NiPtSb4 (P2/m)
functional: r2SCAN
imaginary dielectric function ε2 (interband only) at 0.5 eV: 33
imaginary dielectric function ε2 (interband only) at 0.75 eV: 16
imaginary dielectric function ε2 (interband only) at 1 eV: 19
imaginary dielectric function ε2 (interband only) at 1.25 eV: 23
imaginary dielectric function ε2 (interband only) at 1.5 eV: 25
imaginary dielectric function ε2 (interband only) at 2 eV: 34

Nb₆C₃N (R3)
functional: r2SCAN
imaginary dielectric function ε2 (interband only) at 3 eV: 15
imaginary dielectric function ε2 (interband only) at 5 eV: 11

AlMgSi (Pnma)
functional: r2SCAN
imaginary dielectric function ε2 (interband only) at 3 eV: 31
imaginary dielectric function ε2 (interband only) at 5 eV: 4.8

Ga₂Pd₃Ni (Ibam)
functional: r2SCAN
imaginary dielectric function ε2 (interband only) at 3 eV: 12
imaginary dielectric function ε2 (interband only) at 5 eV: 7.8

Y2Rh5Sb2 (P4/mmm)
functional: r2SCAN
imaginary dielectric function ε2 (interband only) at 0.5 eV: 56
imaginary dielectric function ε2 (interband only) at 0.75 eV: 41
imaginary dielectric function ε2 (interband only) at 1 eV: 48
imaginary dielectric function ε2 (interband only) at 1.25 eV: 36
imaginary dielectric function ε2 (interband only) at 1.5 eV: 34
imaginary dielectric function ε2 (interband only) at 2 eV: 22

Ga₄PdRhSr₂ (Amm2)
functional: r2SCAN
imaginary dielectric function ε2 (interband only) at 0.5 eV: 65
imaginary dielectric function ε2 (interband only) at 0.75 eV: 40
imaginary dielectric function ε2 (interband only) at 1 eV: 32
imaginary dielectric function ε2 (interband only) at 1.25 eV: 25
imaginary dielectric function ε2 (interband only) at 1.5 eV: 20
imaginary dielectric function ε2 (interband only) at 2 eV: 9.3

Zn₃Au₂Ca (P6/mmm)
functional: r2SCAN
imaginary dielectric function ε2 (interband only) at 0.5 eV: 130
imaginary dielectric function ε2 (interband only) at 0.75 eV: 105
imaginary dielectric function ε2 (interband only) at 1 eV: 55
imaginary dielectric function ε2 (interband only) at 1.25 eV: 32
imaginary dielectric function ε2 (interband only) at 1.5 eV: 19
imaginary dielectric function ε2 (interband only) at 2 eV: 8.8

Zn₂Pt₇Sr₃ (R-3m)
functional: r2SCAN
imaginary dielectric function ε2 (interband only) at 0.5 eV: 59
imaginary dielectric function ε2 (interband only) at 0.75 eV: 41
imaginary dielectric function ε2 (interband only) at 1 eV: 34
imaginary dielectric function ε2 (interband only) at 1.25 eV: 29
imaginary dielectric function ε2 (interband only) at 1.5 eV: 34
imaginary dielectric function ε2 (interband only) at 2 eV: 22